First-principles data

HSE06 hybrid DFT run on Zn3STe2 (100) surface [I-4m2], 6.3 Å film finished: calculated energy gap = 2.30 eV
optB88-vdW run on ZrP2 (010) surface [Pnma], 3.5 Å film finished: work function = 4.42 eV
r2SCAN meta-GGA run on Ta3Ge5Si (001) surface [C2], 6.8 Å film finished: work function = 4.41 eV
DFT (PBE) run on In3TeSeS (11-20) surface [P3m1], 8.3 Å film (remark: doubtful: it includes the strain energy of another functional's geometry) finished: surface energy per unit area = 0.17 J m-2
DFT (PBE) run on Pt2NiCd (010) surface [C2/m], 8.3 Å film finished: work function = 4.54 eV
DFT (PBEsol) run on delafossite PdCoO2 [R-3m], (11-20) surface, 7.2 Å film finished: DOS near EF (about ±0.2 eV) = 0.603 states/eV per atom
DFT-LDA run on Pt3SSe5, Sb-on-S substitution in a sheet, 1 in 4 finished: work function = 5.82 eV
PBE+D3(BJ) run on Sb4Se3TeS2 [Cm] finished: ρ_calc = 5.809 g/cm3, mean nearest-neighbor separation = 2.789 Å, a = 18.95 Å, unit-cell edge length b = 4.017 Å, c lattice constant = 6.943 Å, conventional-cell β = 97.75 degrees
PET-OMat-S (machine-learned potential) run on Rb2S [Pnma], (010) surface, 5.0 Å film finished: surface energy per unit area = 0.13 J m-2
DFT-LDA run on Na2IrO3 [C2/m], Al substituting for Ir, 25% Al finished: max. atomic spin moment ms = 0.385 μB
r2SCAN meta-GGA run on InGaO3 [R3c], neutral In vacancy, 40-atom cell finished: total spin moment per cell = 3 μB, max. atomic spin moment ms = 0.510 μB
DFT (PBE) run on Sn4S5Se2Te [Cm], neutral missing S atom (site 4 of 4), 24-atom cell finished: calculated ε(lowest unoccupied) − ε(highest occupied) = 0.000 eV
r2SCAN meta-GGA run on NaCuAs [P63/mmc], neutral As vacancy, 24-atom cell, from the pure elements (remark: doubtful: it includes the strain energy of another functional's geometry) finished: E_f = 1.73 eV
DFT (PBE) run on Hg2ZnTeS2 [Cm], neutral Te-on-Zn antisite, 30-atom cell, from the pure elements finished: E_f = 2.76 eV
DFT (PBEsol) run on PdAu (11-20) surface [P-6m2], 5.6 Å film finished: work function = 5.26 eV
DFT (PBE) run on Zn2CdSb2P4 [P-42m] (remark: doubtful: the cell and its end members may not have kept one structure) finished: excess enthalpy over a mechanical mixture of P-43m Zn3Sb2P4 and P-43m Cd3Sb2P4 = -6.538 meV atom⁻¹